Relaxed structures from a DFT study of a C dangling bond (backed by three Si) near the interface of SiO2 on the polar faces of 4H-SiC

They can include metastable forms and reference structures, such as a clean host or a free molecule. Learned potentials proposed many of the starting structures, and made any amorphous part.

A reaction's end (C91H8O63Si120, charge -1, net moment 1 μB), relaxed in r2SCAN:
282
Lattice="11.0972 0 0 -0.4268 11.089 0 -0.8096 0.6209 25.9901" pbc="T T T"
H 10.822 3.339 0.031
C 4.055 4.635 0.505
C 4.936 1.633 0.635
C 3.157 7.63 0.629
C 10.862 0.108 0.738
C 7.948 1.055 0.747
C 9.963 3.054 0.68
C 0.951 5.285 0.733
C 6.149 6.867 0.697
C 8.27 9.036 0.697
C 2.308 10.569 0.749
C 1.9 2.37 0.761
C 7.019 3.9 0.781
C 9.174 6.087 0.796
C 0.179 8.289 0.799
C 5.296 9.818 0.779
Si 3.576 2.881 1.205
Si 2.754 5.848 1.166
Si 5.717 5.136 1.302
Si 4.869 8.088 1.334
Si 1.889 8.833 1.341
Si 7.023 10.32 1.281
Si 1.474 0.721 1.357
Si 6.576 2.184 1.363
Si 8.719 4.354 1.367
Si -0.23 6.588 1.434
Si 7.839 7.337 1.351
Si 9.982 9.507 1.371
Si 4.024 11.05 1.351
Si 9.668 1.34 1.454
Si 0.814 3.557 1.488
C 2.75 5.843 3.126
C 6.592 2.157 3.24
C 3.637 2.902 3.177
C 8.743 4.357 3.239
C 5.729 5.117 3.202
C 7.874 7.323 3.233
C 4.875 8.076 3.218
C 1.903 8.806 3.229
C 7.031 10.313 3.194
C 4.034 11.039 3.235
C 1.469 0.656 3.266
C 9.608 1.403 3.293
C 0.616 3.62 3.314
C -0.226 6.577 3.284
C 10 9.527 3.255
Si 5.311 3.387 3.85
Si 2.361 4.127 3.832
Si 7.44 5.595 3.848
Si 4.447 6.346 3.82
Si 1.499 7.071 3.846
Si 6.588 8.575 3.832
Si 6.169 0.432 3.858
Si 3.185 1.182 3.853
Si 0.217 1.887 3.91
Si 8.303 2.632 3.874
Si 10.445 4.852 3.898
Si 9.582 7.81 3.883
Si 3.604 9.311 3.86
Si 0.624 10.03 3.879
Si 8.727 10.763 3.879
C 2.357 4.123 5.747
C 7.452 5.594 5.744
C 4.462 6.342 5.732
C 1.499 7.07 5.748
C 6.597 8.563 5.737
C 6.175 0.417 5.754
C 3.192 1.171 5.766
C 0.208 1.892 5.794
C 8.309 2.632 5.762
C 5.326 3.381 5.755
C 10.447 4.852 5.776
C 9.591 7.808 5.77
C 3.613 9.302 5.76
C 0.627 10.024 5.78
C 8.733 10.759 5.769
Si 1.489 0.665 6.402
Si 9.587 1.396 6.383
Si 6.596 2.138 6.376
Si 3.625 2.889 6.39
Si 0.647 3.627 6.378
Si 8.734 4.36 6.373
Si 5.739 5.109 6.362
Si 2.77 5.843 6.384
Si -0.211 6.579 6.373
Si 7.872 7.326 6.361
Si 4.89 8.067 6.37
Si 1.913 8.796 6.389
Si 10.017 9.533 6.395
Si 7.022 10.279 6.389
Si 4.042 11.025 6.389
C 7.867 7.332 8.243
C 1.483 0.671 8.299
C 9.582 1.393 8.262
C 6.589 2.127 8.266
C 3.62 2.885 8.296
C 0.649 3.628 8.264
C 8.735 4.357 8.256
C 5.733 5.114 8.252
C 2.765 5.843 8.287
C -0.209 6.584 8.255
C 4.891 8.065 8.271
C 1.912 8.797 8.286
C 10.014 9.537 8.287
C 7.021 10.28 8.288
C 4.04 11.021 8.293
Si 6.997 3.859 8.844
Si 9.166 6.115 8.833
Si 7.88 0.918 8.917
Si 4.889 1.652 8.943
Si 1.914 2.401 8.929
Si 10.044 3.107 8.855
Si 4.039 4.61 8.923
Si 1.057 5.347 8.913
Si 6.168 6.833 8.894
Si 3.193 7.567 8.921
Si 0.202 8.303 8.905
Si 8.301 9.047 8.907
Si 5.314 9.785 8.923
Si 2.336 10.524 8.919
Si -0.66 11.268 8.912
C 10.053 3.097 10.721
C 6.988 3.849 10.7
C 9.164 6.12 10.687
C 7.882 0.923 10.834
C 1.911 2.41 10.84
C 4.041 4.61 10.835
C 1.054 5.343 10.829
C 6.169 6.831 10.796
C 3.196 7.569 10.832
C 0.196 8.297 10.801
C 8.299 9.046 10.807
C 5.313 9.784 10.833
C 2.329 10.525 10.813
C -0.665 11.274 10.809
C 4.884 1.65 10.877
Si 8.735 4.355 11.115
Si 1.474 0.676 11.419
Si 5.774 5.093 11.401
Si -0.255 6.562 11.406
Si 7.885 7.301 11.399
Si 1.899 8.8 11.427
Si 10.016 9.544 11.406
Si 7.024 10.279 11.449
Si 9.592 1.426 11.461
Si 6.609 2.164 11.459
Si 3.604 2.901 11.506
Si 0.606 3.621 11.465
Si 2.768 5.844 11.464
Si 4.905 8.06 11.472
Si 4.025 10.998 11.485
C 8.742 4.338 12.842
C 1.481 0.675 13.28
C 5.819 5.078 13.286
C -0.282 6.533 13.313
C 7.904 7.27 13.301
C 1.881 8.795 13.306
C 10.019 9.558 13.281
C 7.024 10.278 13.342
C 9.588 1.452 13.446
C 6.623 2.174 13.398
C 0.568 3.625 13.424
C 2.786 5.857 13.375
C 4.922 8.053 13.421
C 4.022 10.978 13.411
C 3.587 2.918 13.476
Si 7.64 5.437 13.816
Si 8.359 2.877 13.899
Si 10.2 4.793 13.869
Si 4.556 6.297 13.935
Si 1.423 7.071 13.909
Si 9.6 7.814 13.862
Si 0.621 10.043 13.899
Si 8.732 10.778 13.943
Si 6.171 0.425 13.973
Si 3.167 1.145 13.974
Si 0.229 1.873 14.004
Si 5.351 3.409 13.975
Si 6.665 8.526 13.977
Si 3.559 9.215 14.042
Si 2.251 4.192 14.054
C 8.724 4.406 15.168
H 1.263 7.145 15.357
O 9.542 7.948 15.497
O 0.674 10.209 15.55
O 6.048 0.424 15.591
O 2.963 1.024 15.61
O 5.51 3.617 15.612
O 4.79 6.159 15.57
O 6.991 8.564 15.614
O 8.737 10.522 15.58
O 0.434 1.658 15.67
O 2.002 4.471 15.677
O 3.327 8.942 15.664
Si 8.489 9.01 16.145
Si 1.536 0.542 16.235
H 8.704 4.447 16.253
Si 5.187 4.908 16.534
H 10.399 1.743 17.086
Si 2.402 5.125 17.112
O 2.442 6.742 17.111
Si 3.083 8.237 17.118
Si 6.219 0.737 17.15
O 7.442 1.779 17.31
O 3.885 4.566 17.431
O 6.278 5.273 17.666
O 8.757 8.959 17.715
O 4.883 1.437 17.763
O 4.55 8.162 17.782
O 1.228 11.497 17.838
O 10.011 1.521 17.945
O 6.087 10.395 17.869
O 2.1 9.097 18.078
O 1.503 4.574 18.34
Si 8.601 2.141 18.378
O 8.718 3.763 18.516
Si 5.58 9.055 18.634
O 8.946 6.473 18.692
Si 8.392 7.98 18.943
Si 1.479 10.316 18.949
O 6.78 8.058 19.053
Si 4.558 2.2 19.161
O 2.997 2.595 19.288
Si 5.885 5.024 19.261
O 5.498 3.466 19.42
Si 8.703 5.068 19.479
O 0.062 10.001 19.65
Si 1.884 3.694 19.664
H 4.833 5.916 19.738
O 8.152 1.429 19.762
O 4.838 9.541 19.968
O 7.232 5.221 20.14
O 0.526 2.981 20.191
O 2.499 10.659 20.182
O 4.963 1.148 20.31
O 9.052 8.57 20.281
O 9.808 4.862 20.63
Si 4.054 10.746 20.682
Si 10.093 9.679 20.823
O 2.428 4.639 20.891
Si 8.66 1.151 21.268
Si -0.519 3.591 21.285
O 9.25 10.975 21.301
O 9.509 2.469 21.702
O 1.041 6.682 21.76
O -0.228 9.014 22.079
O 7.34 0.922 22.193
Si 1.642 5.232 22.192
O 4.534 10.623 22.223
O 0.394 4.204 22.492
Si 0.187 7.622 22.767
Si 5.613 11.516 23.063
O 9.944 6.786 23.187
O 2.517 5.492 23.52
O 5.189 1.575 23.767
O 8.756 4.463 24.064
O 1.124 7.883 24.063
O 4.144 3.711 24.224
O 2.641 1.577 24.323
O 9.582 1.982 24.271
O 5.055 6.011 24.298
O 3.912 8.208 24.272
O 6.644 8.267 24.264
O 2.314 10.114 24.317
O 8.715 10.343 24.323
O 6.172 10.684 24.314
O -0.021 11.31 24.293
Si 9.534 5.882 24.455
Si 3.67 5.171 24.624
Si 4.073 2.209 24.74
Si 5.294 7.528 24.822
Si 2.413 8.572 24.777
Si 7.309 9.672 24.838
Si 8.598 3.08 24.938
Si 1.475 11.357 24.899
Si 9.611 11.624 24.875
O 7.266 2.167 25.305
O -0.176 5.631 25.301
O 8.501 6.78 25.33
H 6.216 4.51 25.677
H -0.649 8.867 25.693
H 4.453 10.451 25.676

A reaction's end (C91H8O63Si120, charge -1, net moment 1 μB), relaxed in r2SCAN:
282
Lattice="11.0972 0 0 -0.4268 11.089 0 -0.8096 0.6209 25.9901" pbc="T T T"
H 10.847 3.306 0.366
C 4.068 4.64 0.498
C 4.938 1.627 0.631
C 9.832 3.014 0.641
C 3.164 7.633 0.631
C 10.847 0.118 0.743
C 7.92 1.026 0.73
C 1.92 2.342 0.728
C 0.958 5.326 0.688
C 6.148 6.866 0.701
C 8.265 9.031 0.701
C 2.304 10.565 0.746
C 7.003 3.897 0.793
C 9.17 6.067 0.8
C 0.174 8.293 0.798
C 5.29 9.813 0.781
Si 3.58 2.888 1.212
Si 2.756 5.841 1.165
Si 1.469 0.721 1.343
Si 5.715 5.133 1.301
Si 7.843 7.326 1.347
Si 4.865 8.088 1.33
Si 1.89 8.831 1.336
Si 7.011 10.319 1.269
Si 4.017 11.05 1.345
Si 9.627 1.353 1.443
Si 6.573 2.174 1.352
Si 8.709 4.33 1.373
Si -0.232 6.585 1.421
Si 9.98 9.512 1.366
Si 1.15 3.691 1.569
C 2.76 5.875 3.138
C 6.598 2.156 3.241
C 3.657 2.893 3.189
C 8.738 4.359 3.25
C 5.726 5.12 3.206
C 7.875 7.324 3.232
C 4.881 8.081 3.217
C 1.9 8.814 3.23
C 7.03 10.316 3.191
C 4.031 11.039 3.234
C 1.465 0.665 3.259
C 9.602 1.398 3.292
C 0.615 3.619 3.328
C -0.222 6.577 3.279
C 9.999 9.527 3.252
Si 3.185 1.188 3.848
Si 2.376 4.136 3.803
Si 7.438 5.597 3.846
Si 4.449 6.356 3.828
Si 1.502 7.082 3.847
Si 6.591 8.577 3.83
Si 6.164 0.436 3.853
Si 0.212 1.894 3.904
Si 8.304 2.635 3.873
Si 5.316 3.387 3.853
Si 10.445 4.849 3.887
Si 9.584 7.811 3.876
Si 3.603 9.314 3.855
Si 0.62 10.038 3.871
Si 8.727 10.762 3.877
C 2.36 4.133 5.745
C 7.448 5.6 5.746
C 4.461 6.349 5.738
C 6.593 8.57 5.737
C 6.17 0.422 5.754
C 3.186 1.175 5.765
C 0.202 1.898 5.791
C 8.305 2.635 5.764
C 5.326 3.387 5.759
C 10.444 4.858 5.772
C 1.494 7.076 5.751
C 9.587 7.813 5.767
C 3.609 9.307 5.759
C 0.623 10.03 5.776
C 8.727 10.763 5.769
Si 1.484 0.671 6.396
Si 9.585 1.401 6.38
Si 6.593 2.142 6.375
Si 3.62 2.898 6.384
Si 0.65 3.633 6.368
Si 8.733 4.364 6.368
Si 5.736 5.116 6.363
Si 2.768 5.846 6.381
Si -0.214 6.583 6.369
Si 7.869 7.332 6.358
Si 4.887 8.072 6.369
Si 1.908 8.801 6.385
Si 10.013 9.537 6.39
Si 7.018 10.284 6.387
Si 4.037 11.031 6.386
C 7.866 7.337 8.241
C 1.482 0.674 8.296
C 9.58 1.396 8.26
C 6.588 2.13 8.265
C 3.619 2.889 8.294
C 0.648 3.632 8.259
C 8.734 4.361 8.254
C 5.732 5.117 8.253
C 2.763 5.849 8.288
C -0.211 6.587 8.252
C 4.89 8.07 8.271
C 1.91 8.802 8.284
C 10.013 9.541 8.283
C 7.019 10.285 8.288
C 4.038 11.025 8.291
Si 6.996 3.862 8.841
Si 9.165 6.118 8.829
Si 7.879 0.922 8.916
Si 4.887 1.656 8.94
Si 1.914 2.406 8.923
Si 10.044 3.111 8.85
Si 4.037 4.613 8.92
Si 1.056 5.35 8.91
Si 6.167 6.837 8.891
Si 3.192 7.571 8.919
Si 0.2 8.306 8.901
Si 8.3 9.051 8.903
Si 5.312 9.789 8.922
Si 2.334 10.528 8.916
Si -0.661 11.271 8.908
C 10.053 3.098 10.718
C 6.987 3.851 10.697
C 9.164 6.122 10.683
C 7.881 0.925 10.833
C 1.91 2.413 10.837
C 4.04 4.613 10.834
C 1.054 5.346 10.827
C 6.169 6.834 10.794
C 3.195 7.572 10.831
C 0.195 8.3 10.798
C 8.298 9.049 10.804
C 5.313 9.788 10.833
C 2.329 10.528 10.81
C -0.665 11.277 10.806
C 4.884 1.653 10.876
Si 8.735 4.357 11.111
Si 1.475 0.679 11.416
Si 5.773 5.096 11.398
Si -0.256 6.565 11.403
Si 7.884 7.303 11.396
Si 1.898 8.803 11.425
Si 10.015 9.546 11.403
Si 7.023 10.282 11.447
Si 9.59 1.429 11.458
Si 6.609 2.166 11.457
Si 3.603 2.904 11.505
Si 0.606 3.625 11.461
Si 2.766 5.847 11.462
Si 4.904 8.064 11.47
Si 4.024 11.001 11.483
C 8.741 4.341 12.838
C 1.478 0.679 13.277
C 5.817 5.082 13.283
C -0.284 6.536 13.31
C 7.902 7.273 13.297
C 1.879 8.798 13.303
C 10.017 9.561 13.277
C 7.022 10.281 13.34
C 9.586 1.454 13.444
C 6.622 2.177 13.396
C 0.567 3.628 13.421
C 2.784 5.86 13.373
C 4.92 8.056 13.419
C 4.02 10.981 13.409
C 3.584 2.921 13.474
Si 7.638 5.44 13.812
Si 8.357 2.881 13.895
Si 10.197 4.795 13.864
Si 4.555 6.299 13.936
Si 1.421 7.075 13.908
Si 9.598 7.817 13.86
Si 0.619 10.047 13.896
Si 8.73 10.78 13.943
Si 6.169 0.428 13.972
Si 3.165 1.147 13.974
Si 0.228 1.875 14.004
Si 5.349 3.413 13.973
Si 6.663 8.528 13.976
Si 3.557 9.217 14.04
Si 2.249 4.196 14.053
C 8.721 4.41 15.164
H 1.259 7.15 15.355
O 9.54 7.949 15.494
O 0.67 10.212 15.546
O 6.047 0.427 15.589
O 2.96 1.024 15.608
O 5.51 3.621 15.609
O 4.791 6.161 15.568
O 6.99 8.565 15.612
O 8.735 10.522 15.578
O 0.434 1.661 15.669
O 1.995 4.475 15.674
O 3.323 8.942 15.66
Si 8.488 9.01 16.145
Si 1.533 0.543 16.236
H 8.701 4.45 16.25
Si 5.186 4.91 16.534
Si 6.218 0.737 17.149
H 10.399 1.753 17.091
Si 2.398 5.125 17.111
O 2.439 6.742 17.105
Si 3.08 8.237 17.116
O 7.444 1.776 17.307
O 3.88 4.565 17.424
O 6.276 5.273 17.666
O 8.757 8.956 17.713
O 4.883 1.438 17.759
O 4.549 8.159 17.773
O 1.222 11.494 17.838
O 10.01 1.519 17.946
O 6.086 10.392 17.861
O 2.098 9.097 18.075
O 1.5 4.574 18.338
Si 8.599 2.136 18.381
O 8.713 3.759 18.517
Si 5.578 9.052 18.628
O 8.944 6.468 18.688
Si 8.391 7.975 18.942
O 6.778 8.054 19.045
Si 1.474 10.312 18.951
Si 4.556 2.198 19.16
O 2.996 2.596 19.284
Si 5.885 5.022 19.262
O 5.498 3.464 19.417
Si 8.704 5.064 19.481
Si 1.882 3.694 19.665
H 4.831 5.912 19.738
O 0.059 9.993 19.651
O 8.148 1.417 19.759
O 4.83 9.537 19.957
O 7.231 5.221 20.14
O 0.526 2.979 20.188
O 2.496 10.657 20.18
O 4.96 1.143 20.305
O 9.047 8.565 20.28
O 9.811 4.86 20.628
Si 4.051 10.741 20.679
Si 10.091 9.67 20.828
O 2.426 4.641 20.888
Si 8.657 1.144 21.268
Si -0.519 3.587 21.287
O 9.248 10.968 21.301
O 9.506 2.464 21.689
O 1.032 6.675 21.768
O -0.234 9.004 22.083
O 7.336 0.912 22.189
Si 1.641 5.228 22.196
O 4.535 10.61 22.215
O 0.398 4.194 22.492
Si 0.175 7.611 22.779
Si 5.609 11.508 23.06
O 9.928 6.778 23.191
O 2.525 5.488 23.517
O 5.174 1.566 23.748
O 8.754 4.442 24.025
O 1.123 7.882 24.066
O 4.15 3.708 24.227
O 2.64 1.574 24.32
O 9.562 1.972 24.255
O 5.064 6.01 24.291
O 3.913 8.205 24.274
O 6.649 8.26 24.271
O 2.31 10.112 24.316
O 8.713 10.338 24.333
O 6.161 10.669 24.309
O -0.028 11.31 24.298
Si 9.523 5.85 24.452
Si 3.679 5.17 24.622
Si 4.074 2.204 24.737
Si 5.295 7.524 24.822
Si 2.412 8.57 24.777
Si 7.306 9.67 24.84
Si 8.581 3.075 24.936
Si 1.469 11.357 24.896
Si 9.601 11.633 24.874
O 7.245 2.114 25.285
O -0.175 5.656 25.282
O 8.475 6.731 25.334
H 6.216 4.509 25.689
H -0.651 8.871 25.692
H 4.448 10.443 25.678

A reaction's end (C91H8O63Si120, charge -1, net moment 1 μB), relaxed in r2SCAN:
282
Lattice="11.0972 0 0 -0.4268 11.089 0 -0.8096 0.6209 25.9901" pbc="T T T"
C 4.068 4.651 0.506
C 10.593 0.031 0.625
C 4.935 1.643 0.628
C 3.154 7.626 0.632
H 0.541 0.318 0.737
C 7.92 1.044 0.733
C 1.921 2.44 0.72
C 0.964 5.296 0.721
C 6.142 6.857 0.693
C 8.244 8.993 0.67
C 10.018 3.033 0.764
C 7.031 3.893 0.777
C 9.176 6.059 0.807
C 0.177 8.285 0.796
C 5.301 9.813 0.788
C 2.339 10.535 0.754
Si 3.597 2.901 1.216
Si 2.748 5.846 1.164
Si 6.574 2.181 1.337
Si 0.651 3.534 1.33
Si 5.731 5.127 1.29
Si 7.835 7.302 1.339
Si 4.865 8.086 1.328
Si 1.886 8.825 1.346
Si 9.939 9.451 1.349
Si 7.025 10.314 1.256
Si 8.745 4.303 1.377
Si -0.225 6.574 1.428
Si 4.042 11.063 1.373
Si 9.588 1.369 1.474
Si 2.028 0.908 1.586
C 2.753 5.844 3.125
C 6.601 2.151 3.236
C 3.656 2.926 3.194
C 5.741 5.115 3.196
C 7.878 7.319 3.227
C 4.881 8.066 3.216
C 1.91 8.806 3.235
C 10.005 9.519 3.237
C 7.047 10.306 3.184
C 1.481 0.664 3.329
C 9.612 1.383 3.314
C 0.621 3.613 3.251
C 8.744 4.354 3.256
C -0.22 6.571 3.285
C 4.066 11.021 3.261
Si 2.351 4.12 3.813
Si 7.447 5.593 3.845
Si 4.452 6.336 3.817
Si 1.502 7.07 3.843
Si 6.595 8.57 3.827
Si 6.188 0.424 3.86
Si 3.229 1.195 3.85
Si 0.22 1.903 3.907
Si 8.307 2.629 3.877
Si 5.323 3.395 3.851
Si 10.457 4.837 3.88
Si 9.587 7.803 3.875
Si 3.619 9.307 3.865
Si 0.624 10.027 3.87
Si 8.738 10.749 3.882
C 2.35 4.126 5.739
C 7.452 5.598 5.745
C 4.461 6.342 5.731
C 1.5 7.073 5.747
C 6.597 8.566 5.735
C 6.186 0.419 5.76
C 3.208 1.176 5.776
C 0.208 1.901 5.794
C 8.309 2.632 5.767
C 5.332 3.385 5.759
C 10.449 4.852 5.769
C 9.591 7.81 5.766
C 3.614 9.304 5.766
C 0.628 10.027 5.775
C 8.735 10.755 5.773
Si 1.496 0.672 6.391
Si 9.591 1.397 6.38
Si 6.6 2.14 6.378
Si 3.626 2.896 6.386
Si 0.647 3.631 6.376
Si 8.737 4.363 6.367
Si 5.741 5.114 6.361
Si 2.769 5.842 6.378
Si -0.21 6.579 6.365
Si 7.873 7.329 6.357
Si 4.891 8.067 6.368
Si 1.913 8.798 6.386
Si 10.02 9.534 6.394
Si 7.027 10.279 6.39
Si 4.049 11.029 6.39
C -0.206 6.586 8.25
C 7.87 7.336 8.241
C 1.488 0.674 8.293
C 9.585 1.394 8.26
C 6.592 2.13 8.268
C 3.623 2.892 8.294
C 0.651 3.632 8.264
C 8.738 4.361 8.253
C 5.736 5.118 8.252
C 2.767 5.846 8.285
C 4.895 8.067 8.271
C 1.914 8.8 8.284
C 10.018 9.539 8.285
C 7.024 10.282 8.29
C 4.046 11.023 8.295
Si 7 3.862 8.842
Si 9.17 6.118 8.829
Si 7.883 0.921 8.917
Si 4.891 1.656 8.94
Si 1.918 2.405 8.924
Si 10.046 3.11 8.852
Si 4.042 4.614 8.921
Si 1.06 5.351 8.911
Si 6.172 6.836 8.892
Si 3.196 7.57 8.918
Si 0.205 8.305 8.902
Si 8.305 9.05 8.905
Si 5.318 9.787 8.924
Si 2.34 10.528 8.915
Si -0.655 11.271 8.907
C 10.056 3.1 10.719
C 6.991 3.854 10.698
C 9.167 6.124 10.683
C 7.884 0.927 10.834
C 1.914 2.414 10.837
C 4.044 4.616 10.834
C 1.057 5.349 10.828
C 6.173 6.835 10.795
C 3.199 7.573 10.83
C 0.199 8.301 10.799
C 8.302 9.05 10.806
C 5.316 9.788 10.834
C 2.333 10.529 10.81
C -0.662 11.279 10.806
C 4.887 1.656 10.876
Si 8.738 4.359 11.112
Si 1.478 0.68 11.415
Si 5.777 5.098 11.399
Si -0.252 6.567 11.405
Si 7.888 7.305 11.397
Si 1.902 8.805 11.425
Si 10.019 9.548 11.404
Si 7.026 10.284 11.448
Si 9.593 1.43 11.458
Si 6.612 2.169 11.458
Si 3.607 2.906 11.505
Si 0.61 3.627 11.461
Si 2.77 5.849 11.462
Si 4.907 8.065 11.47
Si 4.027 11.003 11.483
C 8.743 4.345 12.838
C 1.48 0.683 13.276
C 5.819 5.086 13.284
C -0.282 6.54 13.312
C 7.905 7.277 13.299
C 1.881 8.802 13.304
C 10.02 9.564 13.278
C 7.024 10.285 13.34
C 9.588 1.458 13.442
C 6.624 2.182 13.397
C 0.569 3.632 13.42
C 2.786 5.865 13.372
C 4.922 8.06 13.419
C 4.022 10.985 13.409
C 3.587 2.926 13.474
Si 7.64 5.444 13.813
Si 8.36 2.884 13.895
Si 10.2 4.799 13.865
Si 4.557 6.304 13.936
Si 1.424 7.079 13.908
Si 9.599 7.822 13.863
Si 0.621 10.051 13.897
Si 8.733 10.784 13.941
Si 6.17 0.432 13.973
Si 3.167 1.152 13.973
Si 0.229 1.88 14.002
Si 5.351 3.418 13.975
Si 6.665 8.533 13.976
Si 3.559 9.222 14.042
Si 2.25 4.2 14.053
C 8.724 4.413 15.164
H 1.262 7.155 15.355
O 9.539 7.957 15.496
O 0.671 10.219 15.546
O 6.045 0.434 15.59
O 2.96 1.031 15.607
O 5.51 3.629 15.61
O 4.79 6.169 15.569
O 6.988 8.573 15.612
O 8.736 10.53 15.577
O 0.433 1.669 15.667
O 1.992 4.486 15.672
O 3.324 8.95 15.662
Si 8.486 9.019 16.145
Si 1.532 0.552 16.234
H 8.703 4.455 16.25
Si 5.182 4.918 16.535
H 10.389 1.771 17.097
Si 2.395 5.137 17.11
O 2.44 6.754 17.107
Si 3.073 8.252 17.12
Si 6.208 0.758 17.15
O 7.435 1.796 17.303
O 3.876 4.572 17.422
O 6.269 5.288 17.668
O 8.747 8.974 17.713
O 4.873 1.469 17.751
O 4.535 8.185 17.793
O 1.219 11.512 17.835
O 6.066 10.418 17.875
O 9.999 1.539 17.951
O 2.082 9.112 18.072
O 1.493 4.59 18.335
Si 8.586 2.156 18.383
O 8.701 3.778 18.524
Si 5.565 9.078 18.645
O 8.931 6.492 18.691
Si 8.379 7.999 18.946
Si 1.465 10.33 18.949
O 6.767 8.078 19.052
Si 4.544 2.222 19.155
O 2.983 2.613 19.286
Si 5.874 5.045 19.264
O 5.483 3.488 19.422
Si 8.691 5.088 19.482
O 0.047 10.019 19.646
Si 1.871 3.714 19.665
H 4.821 5.938 19.734
O 8.125 1.431 19.756
O 4.831 9.56 19.985
O 7.22 5.243 20.143
O 0.513 3.002 20.188
O 2.488 10.675 20.176
O 4.954 1.165 20.295
O 9.032 8.598 20.281
O 9.804 4.893 20.625
Si 4.04 10.77 20.686
Si 10.079 9.702 20.824
O 2.416 4.663 20.886
Si 8.639 1.171 21.265
Si -0.534 3.615 21.283
O 9.246 11.006 21.299
O 9.478 2.501 21.671
O 1.023 6.703 21.752
O -0.242 9.034 22.074
O 7.326 0.924 22.196
Si 1.628 5.257 22.189
O 4.5 10.669 22.231
O 0.386 4.221 22.487
Si 0.168 7.639 22.765
Si 5.6 11.533 23.077
O 9.93 6.801 23.189
O 2.503 5.529 23.514
O 5.209 1.597 23.812
O 8.83 4.456 24.091
O 1.113 7.911 24.051
O 9.665 1.989 24.209
O 4.063 3.701 24.203
O 6.623 8.228 24.238
O 8.658 10.288 24.209
O 2.62 1.552 24.324
O 5.044 5.985 24.296
O 3.898 8.188 24.27
O 2.318 10.115 24.332
O 6.134 10.655 24.309
O -0.06 11.235 24.363
Si 9.568 5.882 24.471
Si 3.644 5.171 24.621
Si 4.045 2.207 24.743
Si 5.278 7.502 24.815
Si 2.405 8.569 24.777
Si 7.276 9.633 24.803
Si 9.517 11.579 24.776
Si 1.451 11.34 24.914
Si 8.79 3.102 25.026
O 7.419 2.141 25.327
O -0.114 5.723 25.274
O 8.508 6.761 25.343
H 6.246 4.499 25.672
H -0.64 8.855 25.691
H 4.443 10.451 25.686
